formula  system  method  remark  result
a-In-Zn-O (cation ratio In:Zn = 1:5)  O atom (bonded to 1 In and 3 Zn; 3.75 Å from the defect) at interstitial H (charge -1; as a hydroxyl; nearest metals Zn at 2.3 Å, Zn at 2.3 Å, Zn at 2.6 Å, In at 2.6 Å and In at 2.6 Å)  LAK on r2SCAN geometries  such values missed their lab check; a learned potential made the glass; metals trap two of the electrons, and in HSE06 such forms are almost never as stable as charge +1  ¹⁷O quadrupolar coupling constant C_Q 1.71 MHz
amorphous In-Ga-Zn oxide (In:Ga:Zn = 3:1:1)  O atom (bonded to 3 In; 3.66 Å from the defect) at an O vacancy holding one H (charge -1; as H on metal; the missing O was bonded to 2 In and 2 Zn; nearest metals Zn at 1.9 Å, In at 2.2 Å, In at 2.3 Å, Zn at 2.3 Å and Zn at 3.0 Å)  LAK on r2SCAN geometries  such values missed their lab check; a learned potential made the glass; it may ionize in a larger cell; metals trap two of the electrons, and in HSE06 such forms are almost never as stable as charge +1  ¹⁷O quadrupolar coupling constant C_Q 5.27 MHz
a-In-Ga-O (cation ratio In:Ga = 1:1)  O atom (bonded to 3 In and 1 Ga; 3.77 Å from the defect) at interstitial H (charge -1; as H on metal; nearest metals Ga at 1.7 Å, In at 1.9 Å, Ga at 2.9 Å, Ga at 3.0 Å and In at 3.5 Å)  HSE06 on r2SCAN geometries  such values missed their lab check; a learned potential made the glass; usually not the lowest form at this charge  ¹⁷O quadrupolar coupling constant C_Q 2.48 MHz
a-In-Ga-O (cation ratio In:Ga = 1:5)  O atom (bonded to 3 Ga at 1.87 to 1.92 Å), sample 6, generated by quenching, no defect introduced  r2SCAN  such values missed their lab check; a learned potential made the glass  ¹⁷O quadrupolar coupling constant C_Q 4.82 MHz; asymmetry parameter of the nuclear quadrupole interaction 0.15